Crystal; Space group; Case; Theory; Result; expt.
Cs3SrCu4(SO4)8; P1; -; r2SCAN+U; "ρ 3.62 g cm⁻³; E_compound − E_competing phases 59 meV/atom"; -
Lu31AlO32(O2)16; Cm; -; r2SCAN; "ρ 9.33 g cm⁻³; E_compound − E_competing phases 47 meV/atom; atomisation energy per atom 6.49 eV atom⁻¹"; -
NaTiO(BO3); Pnma; -; r2SCAN; "ρ 3.42 g cm⁻³; atomisation energy per atom 6.07 eV atom⁻¹"; -
BaAs2; Pc; -; r2SCAN; "ρ 5.27 g cm⁻³; E_compound − E_competing phases -1 meV/atom; atomisation energy per atom 3.56 eV atom⁻¹"; -
LiTmTe2; P-3m1; -; r2SCAN+rVV10; "ρ 6.47 g cm⁻³; E_compound − E_competing phases -45 meV/atom"; -
LuPdGa2; Cmcm; -; PBEsol; "ρ 10.10 g cm⁻³; E_compound − E_competing phases -34 meV/atom; density of states at the Fermi level 0.37 per eV per atom"; -
Ag2MoO4; Fd-3m; -; r2SCAN; "ρ 6.20 g cm⁻³; E_compound − E_competing phases -24 meV/atom; atomisation energy per atom 4.55 eV atom⁻¹"; density 6.18 g/cm³
Ti6GaSn; Amm2; spin-paired calculation; r2SCAN; "ρ 5.76 g cm⁻³; atomisation energy per atom 4.59 eV atom⁻¹; density of states at the Fermi level 0.822 per eV per atom"; -
Zn2In2Se5; R3m; -; r2SCAN+rVV10; "ρ 5.55 g cm⁻³; E_compound − E_competing phases 72 meV/atom; atomisation energy per atom 3.15 eV atom⁻¹"; -
zinc triflate (ZnC2S2O6F6); R-3; -; r2SCAN+rVV10; "ρ 2.88 g cm⁻³; E_compound − E_competing phases 127 meV/atom; atomisation energy per atom 4.29 eV atom⁻¹"; -
AgAlSiSe4; I-4; -; r2SCAN; "ρ 4.45 g cm⁻³; E_compound − E_competing phases 8 meV/atom; atomisation energy per atom 3.68 eV atom⁻¹"; -
CaPd2Ge2; I4/mmm; -; r2SCAN; "ρ 7.04 g cm⁻³; E_compound − E_competing phases -26 meV/atom; atomisation energy per atom 4.34 eV atom⁻¹; density of states at the Fermi level 0.50 per eV per atom"; -
Ca7Pd8GaTe8O48; P1; -; r2SCAN; "ρ 5.46 g cm⁻³; E_compound − E_competing phases 35 meV/atom; atomisation energy per atom 4.29 eV atom⁻¹"; -
Ag2HgGeTe4; I-4; -; r2SCAN+rVV10; "ρ 6.55 g cm⁻³; E_compound − E_competing phases 7 meV/atom; atomisation energy per atom 2.73 eV atom⁻¹"; -
LaSbOTe2; P4/nmm; -; optB86b-vdW; "ρ 6.31 g cm⁻³; E_compound − E_competing phases 57 meV/atom"; -
TiPdGe; Pnma; -; OFR2; "ρ 8.25 g cm⁻³; density of states at the Fermi level 0.12 per eV per atom"; -